First-principles data

Ga2AlAs2P in Imm2 by DFT-r2SCAN → bulk elastic modulus 79 GPa
trigonal Co3Pd2 in P-3m1 by PET-OMat-S (machine-learned potential) → bulk elastic modulus 181 GPa
monoclinic Pb3TeSeI2 in Cm by SevenNet-0 (machine-learned potential) → bulk elastic modulus 10 GPa
Ti6In2O in Fm-3m by DFT-r2SCAN → bulk elastic modulus 136 GPa
monoclinic Ti3C2O in C2/m by DFT-PBEsol → bulk elastic modulus 253 GPa
orthorhombic Fe4CoMn3B4 in Amm2 by PET-OMat-S (machine-learned potential) → bulk elastic modulus 141 GPa
tetragonal Hg2Zn2SeTe3 in P-4m2 by Stillinger-Weber (force field) → bulk elastic modulus 50 GPa
tetragonal Au3Mg4 in I4/mmm by DFT-PBEsol → bulk elastic modulus 74 GPa
rhombohedral KPrS2 in R-3m by CHGNet 0.3.0 (machine-learned potential) → bulk elastic modulus 30 GPa
tetragonal Zr4MoGe3 in I4/mcm by PET-MAD-S 1.6 (machine-learned potential) → bulk elastic modulus 126 GPa
orthorhombic BaEuAg2Cu2Ge4 in C222 by SevenNet-0 (machine-learned potential) → bulk elastic modulus 64 GPa
orthorhombic Zn5CdGeO8 in Immm by MACE-MPA-0 (machine-learned potential) → bulk elastic modulus 141 GPa
tetragonal CrNi6Sb in P4/mmm by MACE-MPA-0 (machine-learned potential) → bulk elastic modulus 180 GPa
trigonal Ni2AuCuSn4 in P-3m1 by PET-OMat-S (machine-learned potential) → bulk elastic modulus 94 GPa
tetragonal EuCo4P3 in P4/mmm, in the EuCu4P3 lattice by DFT-r2SCAN → bulk elastic modulus 43 GPa
tetragonal Hf2MnIr2NiAl2 in P-4m2 by PET-OMat-S (machine-learned potential) → bulk elastic modulus 183 GPa
rhombohedral NiAl in R-3m by PET-OMat-S (machine-learned potential) → bulk elastic modulus 136 GPa [measured: NiAl (Pm-3m): bulk modulus = 166 GPa]
monoclinic V2W2C3 in C2/m by PET-OMat-S (machine-learned potential) → bulk elastic modulus 276 GPa
Ti4InSiC2 in P-6m2 by PET-OMAD-S (machine-learned potential) → bulk elastic modulus 143 GPa
Sr2ScRuO6 in P4/mmm by SevenNet-0 (machine-learned potential) → bulk elastic modulus 130 GPa
V2Mn3Al in P4/mmm by PET-OMat-S (machine-learned potential) → bulk elastic modulus 145 GPa
NpBr4 in I41/amd by SevenNet-0 (machine-learned potential) → bulk elastic modulus 19 GPa
tetragonal Gd2Ni2In in P4/mbm by PET-OMat-S (machine-learned potential) → bulk elastic modulus 77 GPa
Mo8Cr in I4/mmm by MACE-MPA-0 (machine-learned potential) → bulk elastic modulus 300 GPa
orthorhombic Mg3ZnSTeSe2 in Amm2 by PET-OMAD-S (machine-learned potential) → bulk elastic modulus 47 GPa
trigonal Hg3Zn5S6Se2 in P3m1 by MACE-MPA-0 (machine-learned potential) → bulk elastic modulus 54 GPa
triclinic C5H8BrIN2OS in P-1 by SevenNet-l3i5+D3(BJ) (machine-learned potential) → bulk elastic modulus 13 GPa
monoclinic NbPd in P2/m by MACE-MPA-0 (machine-learned potential) → bulk elastic modulus 181 GPa
AlCo2Cu4 in P1 by EAM (force field) → bulk elastic modulus 90 GPa
tetragonal Ga3BP4 in I-42m, I-42m-type ordering by PET-OMAD-S (machine-learned potential) → bulk elastic modulus 95 GPa
orthorhombic Co5Si6 in Immm by DFT-PBEsol → bulk elastic modulus 212 GPa
cubic Cs2SbF6 in Fm-3m by SevenNet-0 (machine-learned potential) → bulk elastic modulus 12 GPa